Formula  Symmetry  System  Theory  Remark  Surface energy [J/m2]  measured
AlPt (1 1 0)  P4/mmm, tetragonal  slab thickness = 9.1 Å  DFT (PBE)  -  0.83  -
Ni  Fm-3m  (001) surface, 6.9 Å film  MEAM (force field)  -  1.94  Ni (Fm-3m): mean surface energy 2.28 J/m² (crystal-vapor)
In2AuNi3 (1 0 0)  I4mm, tetragonal  slab thickness = 7.8 Å  DFT (PBE)  doubtful: it includes the strain energy of another functional's geometry  1.02  -
NiPdCo (11-20)  P3m1, trigonal  slab thickness = 3.9 Å  RPBE  doubtful: it includes the strain energy of another functional's geometry  1.79  -